1. NaCa2BiCl8 in P2/m: r²SCAN+rVV10 energy separation ΔE to the next valence band 0.17 eV
2. ordered Cs1.5Na0.5AgBi in Pm: r²SCAN+rVV10 energy separation ΔE to the next valence band 0.00 eV
3. Ba2SbO2SBr in P2_1/m: r²SCAN+rVV10 energy separation ΔE to the next valence band 0.06 eV
4. CsRbK2Sb2O5 in Cm: DFT (r2SCAN) energy separation ΔE to the next valence band 0.33 eV
5. K5NpO6 in C2/m: DFT (r2SCAN) energy separation ΔE to the next valence band 0.01 eV
6. CaMgP2Se6 in R3: r²SCAN+rVV10 energy separation ΔE to the next valence band 0.08 eV
7. C10H17N3O6 in P-1: r²SCAN+rVV10 energy separation ΔE to the next valence band 0.60 eV
8. Na4LaSc3Se8 in R-3m: DFT (r2SCAN) energy separation ΔE to the next valence band 0.00 eV